Calculated properties

Compound & System & Theory & Remark & O 1s XPS binding energy shift vs. the mean over O atoms in the defect-free film [eV] \\
\hline
amorphous InGaZnO4 of low density (4.75 g/cm³) & O atom (neighbours Ga at 1.96 Å (which has 4 O), In at 2.19 Å (5 O), In at 2.21 Å (5 O), In at 2.25 Å (5 O); 2.71 Å from the defect) at an O vacancy (charge +2; the missing O was bonded to 2 In, 1 Ga and 1 Zn; nearest metals Ga at 2.1 Å, In at 2.2 Å, In at 2.7 Å, Zn at 2.9 Å and Ga at 3.1 Å) & HSE06 ΔSCF on r2SCAN geometries & not checked against measurements; a learned potential made the glass; includes a lasting rearrangement of the glass; without the cell's charged background, about 0.2 eV higher per unit of positive charge & 1.23 \\